the gas-phase ligand exchange Al(CH3)2Cl + Al(N(CH3)2)3 → Al(N(CH3)2)(CH3)2 + Al(N(CH3)2)2Cl was studied in ωB97X-D3(BJ), where its Al-N distance (new bond in the first product) equals 1.78 Å, its Al-N Mayer bond order (new bond in the first product) equals 1.14, its Hirshfeld charge on the Al in the first product equals 0.57 e, its Al-Cl distance (new bond in the second product) equals 2.10 Å, its Al-Cl Mayer bond order (new bond in the second product) equals 1.13 and its Hirshfeld charge on the Al in the second product equals 0.57 e.